crystal & symmetry & system & functional & remark & result \\
\hline
hydroxylated β-Ga$_{2}$O$_{3}$(010) surface (5.8 terminal OH nm⁻², 5.8 bridging OH nm⁻²) & - & reaction OH* + H2S → SH* + H2O (surface group's replacement), surface supercell of 1.37 nm² & transition-state theory on r2SCAN+rVV10 & not checked against measurements; the barrier may be largely the molecule's release from another site; the products lie above the transition state & log10 of the rate constant of crossing the barrier in s⁻¹ (from the adsorbed state, 400 °C) 10.4 \\
In-Ga-Zn oxide (amorphous, 10:1:1 metal atomic ratio) & - & Zn atom (neighbours O at 1.91, 2.02 and 2.03 Å; H at 1.54 Å; nearest metal Ga at 3.04 Å; 1.54 Å from the defect) at an O vacancy with one H 3.3 Å away (charge -1; as H on metal; the missing O was bonded to 2 Ga and 1 Zn; the metals nearest to the vacant site are Ga at 1.6 Å, In at 2.0 Å, Ga at 2.2 Å, Zn at 3.3 Å and In at 3.7 Å) & HSE06 ΔSCF on r2SCAN geometries & not checked against measurements; a learned potential made the glass; it may ionize in a larger cell; metals trap two of the electrons, and in HSE06 such forms are almost never as stable as charge +1; includes a lasting rearrangement of the glass; without the cell's charged background, about 0.2 eV higher per unit of positive charge & core-level Zn 2p binding-energy shift (relative to its element's mean in the defect-free film) -0.20 eV \\
a-In-Zn-O (cation ratio In:Zn = 5:1) & - & O atom (bonded to 3 In and 1 Zn; 2.71 Å from the defect) at an O vacancy with one H 3.7 Å away (charge -1; as H on metal; the missing O was bonded to 3 In; the metals nearest to the vacant site are In at 1.9 Å, In at 2.0 Å, In at 2.4 Å, In at 2.7 Å and Zn at 4.0 Å) & r²SCAN & such values missed their lab check; a learned potential made the glass; the structure isn't a minimum in HSE06; it may ionize in a larger cell; metals trap two of the electrons, and in HSE06 such forms are almost never as stable as charge +1 & quadrupole coupling C_Q of ¹⁷O 3.75 MHz; field-gradient asymmetry η 0.54 \\
Zn$_{2}$SnO$_{4}$ (P$_{4122}$) with H replacing 3.12% of the O atoms, i.e. 1.5×10²¹ H atoms per cm³ & - & neutral charge state, periodic dopant images, 3 Zn and 1 Sn nearest neighbours, cell held at the pristine r2SCAN lattice, site symmetry 1, SOC neglected & LAK on r2SCAN geometries & not checked against measurements & Fermi level above the conduction band edge (undoped host with as many electrons in jellium) 1.366 eV \\
HfZrO4 & Pc & Mg on Hf's site next to Ti on Hf's site, polar orthorhombic phase, Hf and Zr in alternate (001) planes, charge -1, spin 1/2, about C1 symmetry, nucleus: O with 1 Mg at 2.10 Å, 1 Hf at 2.28 Å and 1 Zr at 2.29 Å, with the most spin & PBEsol on HSE06 geometries & this charge is never the stable one & isotropic ¹⁷O hyperfine coupling a -25.0 MHz; axial ¹⁷O hyperfine coupling b (A∥ = a + 2b) -93.7 MHz; quadrupole coupling eQVzz/h of ¹⁷O -10.0 MHz; net spin on the atom (in its Voronoi cell) 0.641 electrons \\
H at an O vacancy site in amorphous In Ge oxide with In and Ge in the atomic ratio 5:1 & - & at E$_{F}$ = E$_{CBM}$, against ½O$_{2}$ and ½H$_{2}$ & HSE06 & a learned potential made the glass; not checked against measurements; some of its traps are shallow in r2SCAN, and may ionise in a larger cell & standard deviation over sites of the formation energy (charge -1) 0.73 eV \\
orthorhombic RhSi & Pnma, #62 & point defect Ti$_\text{Si}$, chemical potentials bounded by the elemental phases or spontaneous vacancy formation, competing compounds not considered & RPBE on r2SCAN geometries & not checked against measurements & solution energy (Rh-rich, Ti from bulk Ti) -0.60 eV; solution energy (Si-rich, Ti from bulk Ti) 0.98 eV \\
wet chemical oxidation of the Ge-Si bond in SiGe (cluster model GeF$_{3}$-SiH$_{3}$) by aqueous H$_{2}$O$_{2}$ & - & explicit solvation by 3 extra waters, 1 molar etchant, oxidation in more than one elementary step & LC-ωPBE-D3(BJ)/SMD//B3LYP-D4 & this method missed its lab check; the change with temperature is unreliable; ωB97M-V's barriers for Ge and SiGe are far above those from measured etch rates & log10 of the Eyring rate per bond in s⁻¹ (80 °C, 1 mol/L of etchant) 0.5 \\
cubic GaAs & F$\bar{4}$3m, #216 & Ga vacancy sitting at the As core of the perfect 60° dislocation, Burgers vector 1/2⟨110⟩, line along ⟨110⟩, glide plane (111), core structure: glide set, with a 5/7 ring and a single period, one defect per 16.0 Å of line & dielectric-dependent r2SCAN hybrid on r2SCAN geometries & the same calculation in r2SCAN missed its lab check in Si; includes the potential of a charged line, which depends on the cell & binding energy to the dislocation (positive if they attract, Fermi level at mid-gap, charge +1 at the core and -2 in the bulk) 1.95 eV \\
interstitial H near the interface of SiO$_{2}$ on the polar faces of Al$_{0.25}$Ga$_{0.75}$N & - & SiO$_{2}$ on N-face Al$_{0.25}$Ga$_{0.75}$N(000$\bar{1}$), interface 2, 4.8 Å deep in the Al$_{0.25}$Ga$_{0.75}$N, 1 N neighbours for q = +1, 3 Al for q = -1 & TASK & one site in one model; the same calculation in HSE06 missed its lab check & effective correlation energy U (charge 0) -2.34 eV \\
(100) surface of Si$_{0.5}$Ge$_{0.5}$ in the 2×1 reconstruction with one H at each end of every dimer & - & etch step (*Ge)(*Si)GeF2 + HF(g) + H2O(g) → (*Si)GeF3 + *GeH + H2O(g) (HF breaking the Ge-Ge back bond, with H2O as the proton's relay; once the site has reacted with 1 HF), Ge site (starting bonds F 1.75, F 1.77, Si 2.39, Ge 2.42 Å) whose 2.42 Å bond is broken, cell area 1.22 nm² & transition-state theory on HSE06-D3(BJ)//r2SCAN+rVV10 & r2SCAN+rVV10 missed its lab check on barriers; one random arrangement of the alloy & log10 of the rate constant of crossing the barrier in s⁻¹ (from the adsorbed state, 25 °C) -18.4; log10 of the rate constant of crossing the barrier in s⁻¹ (from the adsorbed state, 250 °C) -5.4; log10 of the rate constant of crossing the barrier in s⁻¹ (from the adsorbed state, 600 °C) 1.4 \\
amorphous Ga-Zn oxide (Ga:Zn = 1:5) & - & O atom (neighbours Zn at 1.86 Å (which has 2 O), Zn at 1.92 Å (4 O), Zn at 1.92 Å (4 O); 3.04 Å from the defect) at an O vacancy holding one H (charge 0; as H on metal; the missing O was bonded to 1 Ga and 3 Zn; nearest metals Zn at 1.6 Å, Ga at 1.9 Å, Zn at 2.3 Å, Zn at 2.3 Å and Ga at 3.2 Å) & HSE06 on r2SCAN geometries & not checked against measurements; a learned potential made the glass; it may ionize in a larger cell; this form is never the stable one in HSE06 & isotropic ¹⁷O hyperfine coupling -54.3 MHz; principal ¹⁷O hyperfine value (smallest in size) -46.6 MHz; principal ¹⁷O hyperfine value (middle in size) -46.8 MHz; principal ¹⁷O hyperfine value (largest in size) -69.7 MHz \\
TiF$_{4}$* + H* -> TiF$_{3}$* + HF* on Si/Ti-terminated C54 TiSi$_{2}$ (131) (lattice parameters a < b < c) & - & - & harmonic transition-state theory on optB88-vdW//rev-vdW-DF2 & the same calculation in rev-vdW-DF2 missed its lab check on barriers; the saddle is only one stage's, and another may be higher; DFT didn't follow the whole path & log10 of the forward rate constant in s⁻¹ (200 °C, per site at unit coverages) -0.1; log10 of the forward rate constant in s⁻¹ (300 °C, per site at unit coverages) 2.4; log10 of the forward rate constant in s⁻¹ (400 °C, per site at unit coverages) 4.2; log10 of the backward rate constant in s⁻¹ (300 °C, per site at unit coverages) 7.9 \\
In-Ga-Zn oxide (amorphous, 1:4:1 metal atomic ratio) & - & O atom (bonded to 3 Ga at 1.85 to 1.98 Å), melt-quench model no. 3, without defects & LAK on r2SCAN geometries & such values missed their lab check; a learned potential made the glass & quadrupole coupling C_Q of ¹⁷O 4.71 MHz \\
intermediate state in Zn-S bond cleavage by HF(aq) in ZnS modeled as the cluster Zn(OH)(H$_{2}$O)$_{2}$-SH & - & 3 further explicit waters, etchant at 1 mol/L, a path on which the metal first binds the new group; at this point: with the bond whole and a new group other than water on the metal & ωB97M-V/SMD//B3LYP-D4 & - & Zn-S Wiberg bond order (bond to the leaving group) 0.40; intrinsic atomic orbital charge on the central Zn 1.48 e; intrinsic atomic orbital charge on the leaving S -0.82 e; Zn-F Wiberg bond order (new bond) 0.13 \\
tetragonal NbAl$_{3}$ & I4/mmm, #139 & point defect N$_\text{i}$, P_N$_{2}$ = 1 bar, solid solution only, compounds not considered & RPBE on rescaled r2SCAN geometries & not checked against measurements & log10 of the solubility in N atoms per host atom (100 °C) -19.7; log10 of the solubility in N atoms per host atom (400 °C) -13.0; log10 of the solubility in N atoms per host atom (800 °C) -9.9 \\
alpha-Al2O3 & R-3c & C on O's site next to interstitial H, net spin 1 μB at charge +2 and 0 μB at charge +1, in a metastable form at charge +2 & r²SCAN & one charge is never the lowest (negative U); such values missed their lab check & relaxation energy (charge +2, from the geometry of charge +1) 1.53 eV; Huang Rhys factor (charge +2, from the geometry of charge +1) 22; effective phonon energy (charge +2, along the +2/+1 configuration coordinate) 62 meV; relaxation energy (charge +1, from the geometry of charge +2) 1.99 eV; Huang Rhys factor (charge +1, from the geometry of charge +2) 28; effective phonon energy (charge +1, along the +2/+1 configuration coordinate) 66 meV \\
sinoite (Si$_{2}$N$_{2}$O) & - & vanadium replacing Si, charge -1, spin 1, about C1 symmetry, nucleus: Si with 1 O at 1.64 Å and 3 N at 1.67 to 1.74 Å, 3.2 Å from the atom with the most spin & r2SCAN on HSE06 geometries & the isotropic part lacks core polarization & isotropic ²⁹Si hyperfine coupling a -13.5 MHz; axial ²⁹Si hyperfine coupling b (A∥ = a + 2b) -0.81 MHz \\
homogeneous gas-phase protolytic reaction between AlF$_{3}$ and CH$_{3}$SH producing Al(CH$_{3}$S)F$_{2}$ and HF & - & - & PW6B95-D3(BJ)//ωB97X-D3(BJ) & - & reaction enthalpy at 298 K 70.5 kJ/mol \\
rhombohedral perovskite LaAlO$_{3}$ & - & vanadium replacing Al, total magnetic moment 0 μB for q = +2 and 1 μB for q = +1 & HSE06 & - & transition level above valence band (+2/+1) 1.58 eV; transition level below conduction band (+2/+1) 3.88 eV \\
β-Si$_{3}$N$_{4}$(0001) with an OH coverage of 6.0 nm⁻² and a NH coverage of 6.0 nm⁻² & - & etch step (*N)2(*NH)SiF + HF(g) + NH3(g) → (*N)2SiF2···*NH2 + NH3(g) (HF adding across the Si-N back bond (to *NH), with NH3 as the proton's relay), cell area 1.50 nm² & RPBE//r2SCAN+rVV10 & not checked against measurements; the surface is metastable, as it has a lower form & reaction energy (from the separated reactants to the separated products) 0.81 eV; reaction energy (from the separated reactants to the adsorbed products, before desorption) 0.26 eV; desorption energy of the gaseous product 0.55 eV \\
uncovered (111) face of rhodium & - & band of the up-and-down vibration of H bonded to three Rh (one mode per cell) at the reacting site before the step NMe2* + H* → HNMe2 (earlier: HNMe2 dissociates at a bond to H), simulation cell of 1.0 nm² & rev-vdW-DF2 & such values missed their lab check in r2SCAN+rVV10 & harmonic wavenumber 1114 cm-1 \\
In-Ga-Zn oxide (amorphous, 1:3:2 metal atomic ratio) & - & Zn atom (bonded to 4 O; 3.00 Å from the defect) at interstitial H (charge -1; as a hydroxyl; nearest metals Ga at 2.3 Å, Zn at 2.5 Å, Zn at 3.0 Å, In at 3.2 Å and Zn at 3.4 Å) & HSE06 on r2SCAN geometries & such values missed their lab check; a learned potential made the glass; metals trap two of the electrons, and in HSE06 such forms are almost never as stable as charge +1 & quadrupole coupling C_Q of ⁶⁷Zn 21.5 MHz \\
one adsorbed Cl atom on an Ag(100) substrate & - & - & RPBE & not checked against measurements & adsorption energy from the free atom (negative if bound) -2.786 eV \\
hexagonal La2O3 & P-3m1 & N on O's site, net spin 1 μB at charge +2 and 0 μB at charge +1 & DD-r2SCAN & one charge is never the lowest (negative U); such values missed their lab check & emission width at 0 K (electron capture at charge +2) 0.49 eV \\
reactant complex of the gas-phase insertion Ti(CH3)2Cp2 + SiH2 → Ti(SiH2CH3)(CH3)Cp2 & - & singlet state & ωB97X-D3(BJ) & - & entropy at 298 K and 1 bar relative to the separated reactants -147.0 J/(mol K); H-Si distance (additional bond between the two reactants) 1.98 Å; H-Si Mayer bond order (additional bond between the two reactants) 0.17; total Hirshfeld charge on the first reactant's atoms 0.26 e \\
low-density non-crystalline SiO$_{2}$ & - & reaction Si-O + HCl → Si-Cl + H-O of one molecule with one Si-O bond, scission of one 1.64 Å bond chosen for its low-energy product, with 4 O around the attacked silicon and 2 Si subtending 134° at the leaving oxygen & PBE0-D3(BJ) on r2SCAN+rVV10 geometries & the same calculation in r2SCAN+rVV10 missed its lab check on reaction energies; the glass is a bond-switching model & reaction energy (from the free gas and the empty glass, negative if favourable) -0.32 eV \\
Si$_{3}$H$_{8}$* → SiH$_{3}$SiH$_{2}$SiH$_{2}$* + H* on the Ni-terminated (100) surface of δ-Ni$_{2}$Si (b < a < c setting) with 2.9 PF$_{3}$/nm² preadsorbed & - & A = 1.05 nm² & optB88-vdW//rev-vdW-DF2 & the same calculation in rev-vdW-DF2 missed its lab check on clean surfaces' barriers; the layer rearranges into a higher form than its reference, and a lower one may exist; an adsorbate has partly split; it may split as it lands & activation barrier from the adsorbed reactant 0.06 eV \\
In-Ga-Zn oxide (amorphous, 1:2:1 metal atomic ratio) & - & Ga atom (bonded to 4 O; 3.46 Å from the defect) at an O vacancy holding one H (charge +1; as H on metal; the missing O was bonded to 1 In and 2 Ga; nearest metals Ga at 1.9 Å, In at 2.1 Å, Ga at 2.4 Å, Zn at 2.8 Å and In at 3.6 Å) & r²SCAN & not checked against measurements; a learned potential made the glass; without the cell's charged background, about 0.2 eV higher per unit of positive charge; with the core hole its sign may differ & initial-state Ga 1s binding-energy shift (relative to its element's mean in the defect-free film) 0.23 eV; initial-state Ga 1s binding-energy shift (relative to the same atom without the defect) 0.23 eV \\
reaction Ni(CH3CH(CH3)NCHCHNC(CH3)CH3)* → Ni* + CH3CH(CH3)NCHCHNC(CH3)CH3* on Ni/Si-terminated NiSi(010) (axes b < a < c) & - & - & harmonic transition-state theory on r2SCAN+rVV10//rev-vdW-DF2 & the same calculation in rev-vdW-DF2 missed its lab check on barriers; only an estimate, as no saddle converged & log10 of the forward rate constant in s⁻¹ (200 °C) -0.3; log10 of the forward rate constant in s⁻¹ (300 °C) 2.1; log10 of the forward rate constant in s⁻¹ (400 °C) 3.7; log10 of the backward rate constant in s⁻¹ (300 °C, per site at unit coverages) 0.0 \\
In at the coincidence-site interface joining Cu(001) to TiN(001) & - & substitution at the most open Cu site, coverage one solute per 0.83 nm², 13 and 9 surface cells matched, relative rotation 33.7°, TiN strained 1.5% and 1.5% & r²SCAN & not checked against measurements; an idealized interface, with no sites tried inside the TiN & segregation energy from a substitutional site in bulk Cu (negative if bound) -0.84 eV \\
a-Ga-Zn-O (cation ratio Ga:Zn = 5:1) & - & O atom (neighbours Ga at 1.84 Å (which has 5 O), Ga at 1.85 Å (4 O), Ga at 1.94 Å (5 O), Ga at 2.30 Å (5 O)), melt-quench model no. 2, without defects, 1 eV smearing, energy calibration from the experimental ZnO peak position & r2SCAN with a full core hole & not checked against measurements; a learned potential made the glass & peak cross-section of the O K-edge absorption (1st of 4 peaks) 1.16 Mb; peak cross-section of the O K-edge absorption (2nd of 4 peaks) 1.01 Mb; peak cross-section of the O K-edge absorption (3rd of 4 peaks) 0.66 Mb; peak cross-section of the O K-edge absorption (4th of 4 peaks) 0.44 Mb \\